| compound | system | functional | remark | ΔETS relative to the clean surface (gas-phase reference for both) [eV] |
|---|---|---|---|---|
| splitting of surface-bound HI into hydrogen and iodine adatoms on the (0001) face of ruthenium already carrying 9.8 CO per square nanometer | 1.02 nm² cell | rev-vdW-DF2 | this method missed its lab check on clean surfaces' barriers; the clean surface's value is doubtful; the saddle is mainly another motion than the bond's breaking | 0.19 |